DFT results

crystal  space group  case  experiment  functional  remark  result
RbSbTe2  No. 166  -  -  r2SCAN+rVV10  -  mean atomic volume 36.8 Å³ per atom
SnZnLi2Te4  No. 121  -  -  r2SCAN+rVV10  -  magnetic moment 0.00 μ_B/atom
Ba2PI  No. 166  (10-17) face  -  DFT-r2SCAN  -  surface energy γ 0.35 J/m²
TeBr  No. 12  -  -  r2SCAN+rVV10  -  magnetic moment 0.00 μ_B/atom
VY6O12  No. 148  -  -  DFT-r2SCAN  -  maximum local moment m_max 0.16 μ_B; saturation magnetization 0.05 T; Fermi-level spin polarization magnitude 100 %; energy change from FM to the most stable non-FM ordering 13 meV per magnetic atom
BeLiAs  No. 129  -  -  DFT-r2SCAN  -  formation energy per atom -0.58 eV atom⁻¹
δ-titanium nitride  -  -  formation enthalpy -338 kJ/mol (rock-salt (B1), 293 K)  the RPA on formation and cohesion (on r2SCAN's orbitals)  from hcp Ti  RPA formation energy -1.76 eV atom⁻¹
Ruddlesden-Popper bilayer calcium ruthenate  -  double counting: fixed, bands: r2scan, kelvin: 600  -  r2SCAN+DMFT at 600 K with a fixed double counting, paramagnetic  -  E_g (DMFT, paramagnetic) 0.0 eV
ZnSnSbP  Cc  -  -  DFT-HSE06  -  calculated minimum direct band gap 0.93 eV; calculated band gap with SOC 0.85 eV
GaCo2Sm2  No. 71  -  -  DFT-PBEsol  4f moments left out  magnetic moment 0.00 μ_B/atom
Dy4Mg3Co2  P2/m  -  -  DFT-r2SCAN  4f levels left out  calculated VBM–CBM gap 0.00 eV
CuN3  I41/amd  -  CuN3 (I41/a): density 3.26 g/cm³ (293 K)  r2SCAN+rVV10  -  ρ_calc 3.85 g/cm3; signed distance to the hull of all other phases (positive above) 598 meV/atom; cohesive energy (E_coh) 4.07 eV atom⁻¹
Sc5YN6  No. 12  -  -  DFT-r2SCAN  -  magnetic moment 0.00 μ_B/atom
Li3Fe(BO3)2  P21/c  -  -  r2SCAN+U  -  mean atomic volume 9.1 Å³ per atom
PuMgO4  No. 65  -  -  DFT-r2SCAN  -  K_0 136 GPa
B1 lithium bromide  -  -  shear modulus 15.06 GPa (rock salt, 295 K, Hill average of single-crystal elastic constants, ultrasonic pulse), Young's modulus 37.67 GPa (NaCl structure, polycrystal, 298 K, Voigt-Reuss-Hill average of single-crystal constants, from single-crystal elastic constants)  DFT-r2SCAN  -  modulus of rigidity (G) 19 GPa; Young's modulus (Y) 46 GPa
BaGa4Se7 (BGSe)  No. 7  -  -  DFT-HSE06  -  magnetic moment 0.00 μ_B/atom
CrYTeO6  No. 163  start: r²SCAN  -  spin-polarised G0W0 from r2SCAN  -  lowest empty d level relative to the conduction band minimum (G0W0 on top of r²SCAN) 0.32 eV
GaLiSi  No. 216  -  -  DFT-r2SCAN  -  ρ_calc 3.51 g/cm3; signed distance to the hull of all other phases (positive above) 44 meV/atom; cohesive energy (E_coh) 3.24 eV atom⁻¹
GaMnCuS3  No. 8  -  -  DFT-r2SCAN  -  magnetic moment 0.00 μ_B/atom
CaAl2O4  P21/c  (100) surface  -  DFT-r2SCAN  -  surface energy γ 1.35 J/m²
CuPd3H2  No. 65  -  -  DFT-r2SCAN  -  magnetic moment 0.00 μ_B/atom
Ti3ZrC2  No. 166  (01-12) face  -  DFT-r2SCAN  -  surface energy γ 1.98 J/m²
Al2Mg3Se6  No. 166  -  -  diffusion Monte Carlo on cohesion (with LDA's fixed nodes, against r2SCAN+rVV10)  -  ΔE_coh (DMC − DFT) -0.10 eV atom⁻¹